Calculated properties

- Sr-Mg-Ga-Al compound SrMg2Ga4Al [R-3m]: r2SCAN mean Bader charge (Sr) 1.35 e, mean Bader charge (Mg) 1.45 e, mean Bader charge (Ga) -1.20 e, mean Bader charge (Al) 0.55 e
- CaPtAl4 [Cmcm]: r2SCAN field gradient Vzz (Ca) 2.49 ×10²¹ V/m², field gradient's asymmetry (Ca) 0.13, quadrupole coupling size (Ca) 2.46 MHz, highest NQR line (Ca) 0.526 MHz